Calculated properties

1. orthorhombic BaRuAl4 in Pmma: r2SCAN meta-GGA colour CIELAB (L*) 72, colour CIELAB (a*) 1, colour CIELAB (b*) -2, colour CIELAB (C*) 2
2. Zr2Ni2Zn3 in C2/m: r2SCAN meta-GGA colour CIELAB (L*) 76, colour CIELAB (a*) 3, colour CIELAB (b*) 0.00, colour CIELAB (C*) 3
3. orthorhombic Sr2NiAs3 in Fmmm: r2SCAN meta-GGA colour CIELAB (L*) 72, colour CIELAB (a*) -4, colour CIELAB (b*) -2, colour CIELAB (C*) 5
4. tetragonal Zr2AgAl2 in P4/mbm: r2SCAN meta-GGA colour CIELAB (L*) 78, colour CIELAB (a*) -1, colour CIELAB (b*) 2, colour CIELAB (C*) 2
5. BaMgPt2Zn in I-4m2: r2SCAN meta-GGA colour CIELAB (L*) 74, colour CIELAB (a*) 1, colour CIELAB (b*) 0.00, colour CIELAB (C*) 1
6. tetragonal Mg9In2Sn in P4/mmm: r2SCAN meta-GGA colour CIELAB (L*) 91, colour CIELAB (a*) 1, colour CIELAB (b*) 0.00, colour CIELAB (C*) 1
7. orthorhombic Ca3Au2Si3 in Cmcm: r2SCAN meta-GGA colour CIELAB (L*) 75, colour CIELAB (a*) -3, colour CIELAB (b*) 2, colour CIELAB (C*) 4
8. monoclinic TiTaNb4 in C2/m: r2SCAN meta-GGA colour CIELAB (L*) 77, colour CIELAB (a*) 4, colour CIELAB (b*) -2, colour CIELAB (C*) 4
9. cubic NbFe4Sn in F-43m: r2SCAN meta-GGA colour CIELAB (L*) 80, colour CIELAB (a*) 1, colour CIELAB (b*) 3, colour CIELAB (C*) 3
10. monoclinic MgAg4Sn in C2/m: r2SCAN meta-GGA colour CIELAB (L*) 90, colour CIELAB (a*) -1, colour CIELAB (b*) 4, colour CIELAB (C*) 4
11. tetragonal V2CuAl in P4/mmm: r2SCAN meta-GGA colour CIELAB (L*) 79, colour CIELAB (a*) -2, colour CIELAB (b*) -1, colour CIELAB (C*) 2
12. GdMn4Al8 in I4/mmm: r2SCAN meta-GGA colour CIELAB (L*) 75, colour CIELAB (a*) 2, colour CIELAB (b*) 0.00, colour CIELAB (C*) 2
13. ThCuAsO in P4/nmm: r2SCAN meta-GGA colour CIELAB (L*) 72, colour CIELAB (a*) -1, colour CIELAB (b*) -2, colour CIELAB (C*) 2
14. YCo4B in P6/mmm: r2SCAN meta-GGA colour CIELAB (L*) 81, colour CIELAB (a*) 1, colour CIELAB (b*) 4, colour CIELAB (C*) 5
15. hexagonal Y5Sc in P-62m: r2SCAN meta-GGA colour CIELAB (L*) 78, colour CIELAB (a*) 1, colour CIELAB (b*) -1, colour CIELAB (C*) 2
16. La2Ga3Al5 in Ibam: r2SCAN meta-GGA colour CIELAB (L*) 82, colour CIELAB (a*) 2, colour CIELAB (b*) 0.00, colour CIELAB (C*) 2